Simulation summary

compound  space group  system  functional  remark  highest-frequency Γ mode without LO–TO splitting [cm⁻¹]
rhombohedral Mo3CrZrTa  R3m  -  HISS  without LO-TO splitting  359
MgZn3Se2Te2  P3m1  -  SevenNet-0 (machine-learned potential)  without LO-TO splitting  281
orthorhombic CuAg3  Pmm2  -  HSE06 hybrid DFT  without LO-TO splitting  175
MgNbCu4  F-43m  -  HSE06 hybrid DFT  without LO-TO splitting  322
cubic AlSrO3  Pm-3m  strained +1.5% in shear between [110] and [001]  CHGNet 0.3.0 (machine-learned potential)  without LO-TO splitting  568
trigonal Na2TeI6  P-31m  in the Ag2TeI6 lattice  r2SCAN+D3(BJ)  without LO-TO splitting  193
monoclinic GeHfO3  P2_1/m  -  DFT (PBEsol)  without LO-TO splitting  679
MnIr8  I4/mmm  -  r2SCAN meta-GGA  without LO-TO splitting  232